Computed values

Ca3SnF2 in Cmcm, Na_Ca center (4-fold site), sublattice concentration 1/12
functional: r2SCAN+D3(BJ)
ΔE_sub: 1.5 eV

BaCaMg in C2/m, Zr substituting for Ca, 1 in 12
functional: r²SCAN
ΔE_sub: 1.7 eV

Zr3Nb3C2N4 in P4mm, Pb substituting for Nb (site 1 of 3), 1 in 12
functional: r²SCAN
remark: doubtful
ΔE_sub: 5.6 eV

chalcopyrite CdSnAs2, Mg_Cd center, sublattice concentration 1/8
functional: GGA-PBEsol
ΔE_sub: -0.7 eV

CrB-type YSi, Hf_Y center, sublattice concentration 1/16
functional: r2SCAN+SOC
remark: doubtful: it includes the strain energy of another functional's geometry
ΔE_sub: 0.7 eV

La5Ni5Cu2 in C2/m, Y_La center (11-fold site), sublattice concentration 1/15
functional: r2SCAN+SOC
remark: doubtful: it includes the strain energy of another functional's geometry
ΔE_sub: -0.2 eV

Hg2SSe in I-42d, As_Se center, sublattice concentration 1/10
functional: r²SCAN
ΔE_sub: 1.3 eV

Sc6InGa in P4/mmm, Ta substituting for Sc (next to 4 In and 8 Sc), 1 in 24
functional: OFR2
remark: doubtful: it includes the strain energy of another functional's geometry
ΔE_sub: 0.9 eV

Cu2GeS3 in Imm2, Sn_Ge center, sublattice concentration 1/5
functional: vdW-DF2
remark: doubtful: it includes the strain energy of another functional's geometry
ΔE_sub: -0.1 eV

Sb4S3SeTe2 in Cm, Bi_Sb center (next to 6 Te), sublattice concentration 1/12
functional: PET-MAD-S 1.6 (machine-learned potential)
remark: doubtful: it includes the strain energy of another functional's geometry
ΔE_sub: -0.3 eV

FePtCu2 in I-4m2, Pd_Pt center, sublattice concentration 1/8
functional: GGA-PBEsol
ΔE_sub: 0.3 eV

CoGaSn in F-43m, Zn_Ga center, sublattice concentration 1/8
functional: revTPSS
remark: doubtful: it includes the strain energy of another functional's geometry
ΔE_sub: 0.5 eV

PtPdNi6 in P4/mmm, In_Pd center, sublattice concentration 1/4
functional: r2SCAN+rVV10
remark: doubtful: it includes the strain energy of another functional's geometry
ΔE_sub: -0.2 eV

LaScCu4 in Cmmm, Co_Cu center, sublattice concentration 1/16
functional: GGA-PBEsol
ΔE_sub: 0.3 eV

Li3NbO4 in I-43m, Ge_Nb center, sublattice concentration 1/4
functional: GGA-PBEsol
ΔE_sub: 6.1 eV

ZrTa3C4 in Pmmm, Ti_Zr center, sublattice concentration 1/4
functional: GGA-PBEsol
ΔE_sub: -0.1 eV

Hf2ZrS4Se2, Nb_Zr center in a sheet, sublattice concentration 1/4
functional: HSE06
remark: doubtful: it includes the strain energy of another functional's geometry
ΔE_sub: 2.3 eV

MgPb4S5 in C2/m, Al substituting for Pb (site 1 of 2), 1 in 12
functional: r²SCAN
ΔE_sub: 0.1 eV

Cs2CaCd2Te4 in P-1, Ba_Cs center, sublattice concentration 1/8
functional: mBEEF
remark: doubtful: it includes the strain energy of another functional's geometry
ΔE_sub: 0.2 eV

Mg2SnSiP4 in I-4, Ga_Sn center, sublattice concentration 1/8
functional: LDA
remark: doubtful: it includes the strain energy of another functional's geometry
ΔE_sub: 0.4 eV

Zr3TaS8 in R-3m, Nb_Ta center, sublattice concentration 1/4
functional: optB88-vdW
ΔE_sub: 0.3 eV

V3Fe in Pm-3n, Al_Fe center, sublattice concentration 1/8
functional: GGA-PBEsol
ΔE_sub: 0.3 eV

BaMg2Ga6 in Immm, La_Ba center, sublattice concentration 1/4
functional: r2SCAN+D3(BJ)-ATM
ΔE_sub: -0.3 eV

CrIr3 in Pm-3m, Ti_Cr center, sublattice concentration 1/8
functional: HSE06
remark: doubtful: it includes the strain energy of another functional's geometry
ΔE_sub: -2.2 eV